With transition-state theory on r2SCAN+rVV10 (no better than guessing on published processes), we obtain for the initial uptake of dicarbonyl(cyclopentadienyl)cobalt after the inhibitor bis(dimethylamino)dimethylsilane (100 Pa; a layer with a one-molecule gap in each cell wherever it stays, which leaves SiOCH with none) on pristine Ru(0001) against a methylated amorphous SiO₂ model of SiOCH bearing 2.8 Si-CH₃ and 1.4 OH groups per nm² (under 10 Pa of precursor) (remark: this method missed its lab check on sticking probabilities; first steps on ideal surfaces, not a film's selectivity; one patch of a glass that a learned potential made; the slab may have a lower form; this approach missed its lab check on selectivity; uptake on Ru(0001) may be too high) a log10 of the uptake rate on Ru(0001) over that on SiOCH (150 °C) of 19.4, a log10 of the uptake rate on Ru(0001) over that on SiOCH (250 °C) of 15.9 and a log10 of the uptake rate on Ru(0001) over that on SiOCH (350 °C) of 13.9.